hybrid DFT (HSE06) gives tetragonal As1 Ge1 Ni6 (P4/mmm, no. 123) (remark: doubtful: it includes the strain energy of another functional's geometry) a formation energy per atom of -0.20 eV/atom. DFT (r2SCAN) gives TaIr2In (Fm-3m) a formation energy per atom of -0.28 eV/atom. hybrid DFT (HSE06) gives orthorhombic Ge2 Si2 Ti3 W1 (Pmmm, no. 47) (remark: doubtful: it includes the strain energy of another functional's geometry) a formation energy per atom of -0.32 eV/atom. TPSS gives tetragonal As1 Cl5 Rb2 (I4mm, no. 107) a formation energy per atom of -1.39 eV/atom.